DFT results

* HfTiO4 (I41md), +3.6% uniaxial strain along [001]: HSE06 average volume per atom 11.6 A^3/atom
* CoNiAgIr (Pmm2): PBEsol average volume per atom 13.2 A^3/atom